| Crystal | Space group | Case | Method | E(ε) − E(0) [meV atom⁻¹] | ⟨σ$_∥$⟩ (tension positive) [GPa] |
|---|---|---|---|---|---|
| Be$_{12}$V intermetallic | I4/mmm | biaxially strained by -0.5% in the (001) plane | PET-OMat-S (machine-learned potential) | 0.423 | -1.637 |
| SiGe | R-3m | -1.5% biaxial strain in the (11-20) plane | Tersoff (force field) | 5.875 | -3.017 |